DFT results

the Au-Ag-Al compound Au5AgAl (P4/mmm) was studied in PET-OMAD-S (machine-learned potential), where its bulk elastic modulus equals 133 GPa.
Within DFT (PBEsol), the Au-Pd-In compound AuPd4In (P3m1) is found to have a bulk elastic modulus of 164 GPa.
Within SevenNet-0 (machine-learned potential), the W-Rh-Pt compound W3Rh2Pt (P4/mmm) is found to have a bulk elastic modulus of 366 GPa.
Within PET-OMat-S (machine-learned potential), the Al-Ni-In compound Al2Ni3In (R-3m) is found to have a bulk elastic modulus of 126 GPa.
barium copper silicide (BaCu2Si) (P6_3/mmc) was studied in PET-MAD-S 1.6 (machine-learned potential), where its bulk elastic modulus equals 68 GPa.
calcium rhodium phosphide (Ca2Rh3P) (R-3m) was studied in hybrid DFT (HSE06), where its bulk elastic modulus equals 134 GPa.
SrPtZn2 (R-3m) was studied in DFT (PBEsol), where its bulk elastic modulus equals 65 GPa.
TiAlCu2 (P4/nmm) was studied in DFT (PBEsol), where its bulk elastic modulus equals 140 GPa.
lithium magnesium chloride (Li2MgCl4) (Cmmm) was studied in DFT (PBEsol), where its bulk elastic modulus equals 26 GPa.
the Li-Zr-Pt-In compound LiZrPtIn (F-43m) was studied in DFT (PBEsol), where its bulk elastic modulus equals 134 GPa.
Within DFT-LDA, Al1 As1 Ga2 Sb2 (I-4m2) is found to have a bulk elastic modulus of 70 GPa.
sodium calcium tantalum oxide (NaCa2TaO5) (Immm) was studied in DFT (PBEsol), where its bulk elastic modulus equals 117 GPa.
Within MACE-MPA-0 (machine-learned potential), scandium tin oxide (Sc2Sn2O7) (C2/m) is found to have a bulk elastic modulus of 108 GPa.
the Mg-Sc-Cu compound Mg2ScCu (F-43m) was studied in DFT (PBEsol), where its bulk elastic modulus equals 62 GPa.
MnGaSn (I4mm) was studied in DFT (PBEsol) (remark: not the ground state), where its bulk elastic modulus equals 80 GPa.
Within DFT (PBEsol), Ta2VCN2 (Pm) is found to have a bulk elastic modulus of 293 GPa.